First-principles data

crystal; space group; system; method; remark; result
Cd3Be2Se4Te; Imm2; -; SevenNet-l3i5+D3(BJ) (machine-learned potential); -; formation enthalpy -0.54 eV per atom
AsTe; Fm-3m; +1% [001] uniaxial strain; LDA; -; cell volume per atom 25.6 Å^3/atom
BeCd2Te3; Cmc21; -; PBEsol+D3; -; theoretical band-gap energy 1.30 eV
La2PdCuGe2; P-6m2; -; PET-OMat-S (machine-learned potential); without LO-TO splitting; highest optical phonon frequency at Γ 211 cm⁻¹
rock-salt RbF; Fm-3m; +2% uniaxial strain along [001]; vdW-DF-C09; -; CBM effective mass 0.46 mₑ
VSn2Se6; C2/m; -; HSE06+D3(BJ); doubtful: the k-mesh, or the interpolation on it, may be too coarse; magnetic moment per atom 0.13 μB/atom
V2Cu3Ni3; Pmmm; +3.6% [010] uniaxial strain; PBEsol; -; "unit-cell parameter a 3.374 Å; b-axis length 3.730 Å; unit-cell parameter c 7.396 Å; density 8.361 g cm⁻³; average nearest-neighbor distance 2.486 Å; minimum first-shell distance around Cu 2.494 Å"
Cs2Pt4SeS5; Cm; -; vdW-DF3-opt1; -; theoretical lowest direct bandgap 1.258 eV
RbBrF2; R-3m; -; AM05; -; "harmonic average of the effective mass of holes over crystal directions 3.087 mₑ; c11 17.83 GPa; c12 8.63 GPa; c13 10.33 GPa; c33 21.69 GPa"
CaRuPtSi2; I-4m2; -; r2SCAN+rVV10; -; "reflectance R at λ = 589 nm 52.37 %; index of refraction at 589 nm 2.864; extinction coefficient at 589 nm 3.020; index of refraction at 193 nm 1.874; extinction coefficient at 193 nm 1.725"
Pd3Ge; Pmmn; -; PBEsol; -; "reflectance R at λ = 589 nm 57.55 %; index of refraction at 589 nm 2.550; extinction coefficient at 589 nm 3.380; index of refraction at 193 nm 1.655; extinction coefficient at 193 nm 1.838"
Sb5GaP5As; Pmm2; fixed In5GaP5As cell; SCAN+rVV10; -; density of states within about 0.4 eV of the Fermi energy 0.463 states/eV per atom
AuCu2Al; P4/mmm; fixed PdCu2Al cell; MACE-MPA-0 (machine-learned potential); -; "c44 72.44 GPa; Voigt-Reuss-Hill Poisson ratio ν_VRH 0.388"
Sc2Zn; I4/mmm; -; PET-OMat-S (machine-learned potential); without LO-TO splitting; highest optical phonon frequency at Γ 184 cm⁻¹
WMo2S6; -; sheet, +1.5% biaxial strain in its plane; PBEsol; -; electron affinity (EA) 4.40 eV
Hf4Ru3Zn; P4/mmm; pressure: 2 GPa; r2SCAN; -; theoretical band-gap energy 0.00 eV
Ni3Ag2Cu2; C2/m; -; EAM (force field); -; "Hill shear modulus 21.98 GPa; Hill Young's modulus E_H 61.97 GPa; Voigt-Reuss-Hill Poisson ratio ν_VRH 0.410; polycrystalline P-wave velocity 3.960 km s⁻¹; transverse elastic wave velocity in the polycrystal 1.547 km s⁻¹; θ_D^el 219.8 K"
YO3; Cmcm; -; PBEsol; -; theoretical band-gap energy 0.00 eV
Pb2OPo; P4/nmm; -; PET-MAD-S 1.6 (machine-learned potential); -; cell volume per atom 28.7 Å^3/atom
SrFeAl2; Cmcm; -; PBEsol; not the ground state; magnetic moment per atom 0.33 μB/atom
Ni2PtAl5; Imm2; -; LDA; -; density of states within about 0.2 eV of the Fermi energy 0.284 states/eV per atom
SrRuO3; Pnma; +1.12% shear, axes [010] and [100]; PBEsol; -; "density of states within about 0.4 eV of the Fermi energy 0.833 states/eV per atom; E_strained − E_unstrained 0.306 meV atom⁻¹; shear stress component 0.740 GPa"
Mn2Au5Si; Pbam; -; r2SCAN; -; magnetic moment per atom 1.13 μB/atom
AgAu7CuSn2; Cm; -2.25% [100] uniaxial strain; r2SCAN; -; cell volume per atom 18.7 Å^3/atom
MnNbGaC; P-6m2; -; PBEsol; -; magnetic moment per atom 0.21 μB/atom
NaInGeS4; I-4; -; TASK; doubtful; harmonic average of the effective mass of holes over crystal directions 2.244 mₑ
Ga4NPAs2; P3m1; -; r2SCAN; -; formation enthalpy -0.28 eV per atom
Ti2Co3Cu; R-3m; -; r2SCAN; doubtful; bulk elastic modulus 163 GPa
Cu4Ag2Al9; P-1; -; EAM (force field); -; "Hill shear modulus 36.02 GPa; Hill Young's modulus E_H 97.38 GPa; total energy with respect to the C2-ordered phase -0.361 meV atom⁻¹; Voigt-Reuss-Hill Poisson ratio ν_VRH 0.352; polycrystalline P-wave velocity 5.573 km s⁻¹; transverse elastic wave velocity in the polycrystal 2.664 km s⁻¹"
C7H5F2NO; P21; pressure: 4 GPa; DD-r2SCANH; -; theoretical lowest direct bandgap 6.143 eV
Nb3Ru3Ge2Si; P31m; -; PBEsol; -; formation enthalpy -0.56 eV per atom
Br; Cmce; -; r2SCAN+D3(BJ); doubtful; CBM effective mass 1.41 mₑ